Computed values

[r2SCAN] Ca6Ir2Au (space group Immm), 193Ir Mössbauer spectrum: average Mössbauer isomer shift (IS) referenced to iridium metal = 2.02 mm/s
[r2SCAN] yttrium iridium germanide (Y4Ir3Ge) (space group Pmm2), Ir-193 Moessbauer spectrometry: average Mössbauer isomer shift (IS) referenced to iridium metal = 1.80 mm/s
[r2SCAN] scandium molybdenum iridium boride (Sc2MoIr5B2) (space group P4/mbm), Ir-193 Moessbauer spectrometry: average Mössbauer isomer shift (IS) referenced to iridium metal = 0.47 mm/s
[r2SCAN] V-Ru-Ir compound V4RuIr5 (space group P4/mmm), Ir-193 Moessbauer spectrometry: average Mössbauer isomer shift (IS) referenced to iridium metal = 1.26 mm/s